Cd<sub>2</sub>Li<sub>2</sub>RbCsTe<sub>4</sub> [C222] by DFT-HSE06 → hole mass (harmonic mean over directions) 0.516 m_e, shear modulus (Hill average) 10.15 GPa, Young's modulus (Hill average) 25.69 GPa, energy of mixing from CsLiCdTe2 and RbLiCdTe2 in the I-4m2 structure 1.329 meV/atom, Poisson's ratio (Hill average) 0.266, longitudinal speed of sound in a polycrystal 2.587 km/s
ZnCd5Se3TeS2 [Pm] by DFT-PBEsol → hole mass (harmonic mean over directions) 0.179 m_e, shear modulus (Hill average) 17.02 GPa, Young's modulus (Hill average) 46.21 GPa, highest zone-centre vibration of the computed cell 285.1 cm⁻¹, energy of mixing from ZnCd5Se3Te3 and ZnCd5Se3S3 in the Pm structure 10.73 meV/atom, Poisson's ratio (Hill average) 0.358
InSc<sub>2</sub>Y<sub>3</sub>N<sub>6</sub> [C2/m] by DFT-r2SCAN → hole mass (harmonic mean over directions) 0.484 m_e
scheelite-type MoSrO<sub>4</sub> by TASK → hole mass (harmonic mean over directions) 2.929 m_e